amorphous SiO2 with 4.1 OH per 100 Å² of surface, reaction OH* + MeSH → SMe* + H2O (MeSH = methanethiol), 1.45 nm² surface unit cell, gas-phase pressure of 10 Pa by transition-state theory on r2SCAN+rVV10 (remark: this method missed its lab check on sticking probabilities; one patch of a glass that a learned potential made; the adsorbed and transition states count from slightly different forms of the surface; the reference surface relaxed to a lower form; the slab has a lower form) -> E_a(from adsorbed state, 250 °C) in the Arrhenius rate law 1.66 eV, base-10 logarithm of the Arrhenius A factor for reaction from the adsorbed precursor state in s⁻¹ at 250 °C 10.8, common logarithm of the forward reaction rate coefficient (per second, from the adsorbed state) at 250 °C -5.2